Computed values

r2SCAN+SOC predicts that Cu4Sn [I4/m] has an atomic volume of 13.5 Å³ per atom.

DFT-r2SCAN gives NbSc2KO6 [C2/m, No. 12] an atomic volume of 12.6 Å³ per atom.

SevenNet-0 (machine-learned potential) gives Cd2AsI [I-42d, No. 122] (at p = 3 GPa) an atomic volume of 32.6 Å³ per atom.

PET-OMat-S (machine-learned potential) predicts that Cu2FeCa3O6 [C2/m, No. 12] has an atomic volume of 12.2 Å³ per atom.